DFT results

We ran DFT-r2SCAN on 1T-PdSe2 (space group P-3m1) and found that its D(E) averaged from about 0.4 eV below to about 0.4 eV above EF is 0.360 states/eV per atom and its highest Γ-point phonon frequency of the simulation cell is 231.1 cm^-1.